CaCuIn<sub>5</sub> in P4/mmm by r²SCAN -> spectral extent of optical hyperbolicity 0.00 eV, mean imaginary dielectric constant ε₂ due to interband transitions at wavelengths of 800 to 2500 nm 45
MgPt<sub>3</sub>B in C2 by r²SCAN -> spectral extent of optical hyperbolicity 0.00 eV, mean imaginary dielectric constant ε₂ due to interband transitions at wavelengths of 800 to 2500 nm 42
Ba<sub>2</sub>AgZn in Amm2 by r²SCAN -> spectral extent of optical hyperbolicity 0.00 eV, mean imaginary dielectric constant ε₂ due to interband transitions at wavelengths of 800 to 2500 nm 33
Ca2GaSn in Amm2 by r²SCAN -> spectral extent of optical hyperbolicity 0.44 eV, mean imaginary dielectric constant ε₂ due to interband transitions at wavelengths of 800 to 2500 nm 8.8
NiRhZn in P-3m1 by r²SCAN -> spectral extent of optical hyperbolicity 0.00 eV, mean imaginary dielectric constant ε₂ due to interband transitions at wavelengths of 800 to 2500 nm 49
Ti<sub>2</sub>TaAl<sub>3</sub> in Cmmm by r²SCAN -> spectral extent of optical hyperbolicity 0.00 eV, mean imaginary dielectric constant ε₂ due to interband transitions at wavelengths of 800 to 2500 nm 30
MgAgAl2 in Cmcm by r²SCAN -> spectral extent of optical hyperbolicity 0.00 eV, mean imaginary dielectric constant ε₂ due to interband transitions at wavelengths of 800 to 2500 nm 33
La<sub>4</sub>Mg<sub>3</sub>In in R-3m by r²SCAN -> spectral extent of optical hyperbolicity 0.00 eV, mean imaginary dielectric constant ε₂ due to interband transitions at wavelengths of 800 to 2500 nm 32